formula  system  functional  principal component of A(¹⁴N) with the smallest absolute value [MHz]  ¹⁴N principal hyperfine coupling constant (middle by magnitude) [MHz]  ¹⁴N hyperfine A-tensor eigenvalue with the largest absolute value [MHz]  core spin-polarisation contribution to the ¹⁴N Fermi contact term [MHz]
AlN  nearest-neighbor Ti$_{\mathrm{Al}}$–Be$_{\mathrm{Al}}$ pair, charge -1, spin 1/2, about Cs symmetry, nucleus: N with 1 Be at 1.83 Å, 2 Al at 1.85 Å and 1 Ti at 1.91 Å, 1.91 Å from the atom with the most spin  HSE  -2.82  -3.31  -3.68  1.33